formula; case; method; remark; result
the reaction Ir(acac)3* → Ir(CH3C(O)CC(CH3)O)(acac)2* + H* on Ir(211) precovered with 4.4 Al per nm²; 1.82 nm² cell, acac: acetylacetonate; rev-vdW-DF2; this method missed its lab check on clean surfaces' barriers; "E_a from the adsorbed reactant 0.33 eV; transition-state energy referenced to the vapor-phase reactant -2.64 eV"
CHOH(a) → COH(a) + H(a) on RuAl(110)-Al/Ru; -; RPBE//rev-vdW-DF2; the saddle is mainly another motion than the bond's breaking; E_a from the adsorbed reactant 0.25 eV
the reaction WCl6* → WCl5* + Cl* on Si-terminated tetragonal WSi2(112) precovered with 14.5 Si per nm²; 1.24 nm² cell; r²SCAN+rVV10//rev-vdW-DF2; "the same calculation in rev-vdW-DF2 missed its lab check on clean surfaces' barriers; the layer rearranges into a lower form than its reference; an adsorbed state may be short-lived; the search may have missed a lower arrangement of the layer"; E_a from the adsorbed reactant 0.03 eV
the reaction SiI2N(C(CH3)(NCH(CH3)2))(CH(CH3)2)* → iPr-amd* + SiI2* on Ni/Si-terminated NiSi(010) (axes b < a < c); iPr-amd: N,N'-diisopropylacetamidinate; rev-vdW-DF2; this method missed its lab check; E_a from the adsorbed reactant 0.58 eV
Al3Ta(110) surface reaction Ta(CH3)3Cl2* → Ta(CH2)(CH3)2Cl2* + H* (Al-terminated slab, 17.2 at./nm² of preadsorbed Al); supercell area of 1.4 nm²; RPBE//rev-vdW-DF2; "the barrier may be too high, as the path starts above the reactants' lowest state; a lower path, on which other bonds change too, may exist; the reactant is unbound in this method, so this means little"; E_a from the adsorbed reactant 1.99 eV
reaction Ti(NH3)CpCl* → Ti(NH2)CpCl* + H* on N/Ti-terminated TiN(100); -; RPBE//rev-vdW-DF2; -; E_a from the adsorbed reactant 0.52 eV
(CH3)2NNH2* → CH3N(CH2)NH2* + H* on Rh(111) precovered with 9.9 CO/nm²; supercell area of 1.01 nm²; RPBE//rev-vdW-DF2; "the layer rearranges into a higher form than its reference, and a lower one may exist; the reactant is unbound in this method, so this means little"; E_a from the adsorbed reactant 0.75 eV
reaction Al(CH3)* → Al* + CH3* on Al/Ni-terminated NiAl(110) precovered with 5.3 Al(CH3) per nm²; supercell area of 0.94 nm²; rev-vdW-DF2; this method missed its lab check on clean surfaces' barriers; "E_a from the adsorbed reactant 1.76 eV; transition-state energy relative to the separately adsorbed products 0.43 eV; coverage-induced shift of the transition-state energy from its clean-surface value, both relative to the gas phase 0.23 eV"
the reaction N2O* → N2* + O* on Mo(110) precovered with 2.3 (EtCp) per nm²; 1.75 nm² cell; RPBE//rev-vdW-DF2; "an adsorbed state may be short-lived; it may split as it lands"; E_a from the adsorbed reactant 0.06 eV
reaction Ru(C2H5)Cp(CO)2* → RuCp(CO)2* + C2H5* on Ru(10-15) precovered with 1.8 (Cp) per nm²; supercell area of 1.69 nm²; rev-vdW-DF2; "this method missed its lab check on clean surfaces' barriers; the barrier may be far too high, as the path may not begin at the reactant's lowest pose"; "E_a from the adsorbed reactant 1.04 eV; transition-state energy referenced to the vapor-phase reactant -2.09 eV"
reaction MoO2Br2* → MoOBr2* + O* on Si-terminated Mo3Si(110) precovered with 3.7 N(CH3)2 per nm²; supercell area of 1.35 nm²; RPBE//rev-vdW-DF2; "the layer rearranges into a higher form than its reference, and a lower one may exist; the search may have missed a lower arrangement of the layer; the reactant is unbound in this method, so this means little"; E_a from the adsorbed reactant 0.48 eV
CH2CHCCH_ads → CH2CHCC_ads + H_ads on aluminum-terminated Ni2Al3(10-11); -; rev-vdW-DF2; this method missed its lab check; "E_a from the adsorbed reactant 1.58 eV; transition-state energy referenced to the vapor-phase reactant -2.05 eV"
CHNH* → CH* + NH* on D0₂₃ ZrAl3(110) (Al-terminated); -; optB88-vdW//rev-vdW-DF2; the same calculation in rev-vdW-DF2 missed its lab check; E_a from the adsorbed reactant 0.72 eV
reaction CO* → C* + O* on Si/Ti-terminated C54-TiSi2(131) (axes a < b < c); -; RPBE//rev-vdW-DF2; -; "E_a from the adsorbed reactant 1.14 eV; transition-state energy referenced to the vapor-phase reactant -0.09 eV"
reaction Hf(NH3)CpCl* → HfCpCl* + NH3* on Hf/N-terminated HfN(100); -; optB88-vdW//rev-vdW-DF2; the same calculation in rev-vdW-DF2 missed its lab check; E_a from the adsorbed reactant 0.18 eV
reaction Co(tmeda)Cl2* → Co(CH3N(CH3)CH2CHN(CH3)CH3)Cl2* + H* on Si-terminated CoSi2(111); tmeda: tetramethylethylenediamine; RPBE//rev-vdW-DF2; "the barrier may be far too high, as the path may not begin at the reactant's lowest pose; only an estimate, as no saddle converged"; "E_a from the adsorbed reactant 1.03 eV; transition-state energy referenced to the vapor-phase reactant 0.74 eV"
SiClN(CH3)2_ad → SiN(CH3)2_ad + Cl_ad on the (010) facet of ScSi terminated by both Sc and Si (axis lengths c < a < b); -; r²SCAN+rVV10//rev-vdW-DF2; "the same calculation in rev-vdW-DF2 missed its lab check; the saddle is mainly another motion than the bond's breaking"; E_a from the adsorbed reactant 0.03 eV
reaction SiH3CH3* → CH3* + SiH3* on Co/Si-terminated CoSi(100) precovered with 6.8 CH3 per nm²; supercell area of 1.17 nm²; r²SCAN+rVV10//rev-vdW-DF2; "the same calculation in rev-vdW-DF2 missed its lab check on clean surfaces' barriers; the layer rearranges into a higher form than its reference, and a lower one may exist; the slab's lower magnetic state isn't used"; "E_a from the adsorbed reactant 1.51 eV; transition-state energy relative to the separately adsorbed products 0.91 eV; transition-state energy referenced to the vapor-phase reactant 0.93 eV"
reaction Si2H6* → 2 SiH3* on Si-terminated TaSi2(10-12) precovered with 7.9 CH3O per nm²; supercell area of 1.53 nm²; r²SCAN+rVV10//rev-vdW-DF2; "the same calculation in rev-vdW-DF2 missed its lab check on clean surfaces' barriers; the surface itself rearranges; the layer rearranges into a lower form than its reference; an adsorbed state may be short-lived; it may split as it lands; the layer has a lower arrangement that the search missed; counts from the reactant's rearranged layer; the top may be too high, as its layer is in a higher form than the reactant's; the search may have missed a lower arrangement of the layer; may include a further rebuilding of the surface"; E_a from the adsorbed reactant 1.61 eV
CCHCHCHC* dissociation into CHCHCHC* and C* on Pt(111); -; optB88-vdW//rev-vdW-DF2; "the same calculation in rev-vdW-DF2 missed its lab check; the barrier may be too low, as DFT didn't follow the whole path"; E_a from the adsorbed reactant 1.75 eV